amorphous SiO2 after drying, with 1.4 free OH/nm² and exposed, strained Si centers, Si atom (bonded to 3 C and N; one of 2 alike) of intact adsorbed SiMe3(NHSiMe3), θ = 0.69 nm⁻²; r2SCAN ΔSCF on r2SCAN+rVV10 geometries (remark: not checked against measurements; one small patch, and a learned potential made the glass; the surface is metastable, as it has a lower form); core-level Si 2p3/2 binding-energy shift (relative to Si bonded to N and 3 C in gaseous SiMe3(NHSiMe3)) 1.25 eV; initial-state part of the Si 2p3/2 shift (relative to Si bonded to N and 3 C in gaseous SiMe3(NHSiMe3)) 1.95 eV; final-state (screening) part of the Si 2p3/2 shift (relative to Si bonded to N and 3 C in gaseous SiMe3(NHSiMe3)) -0.70 eV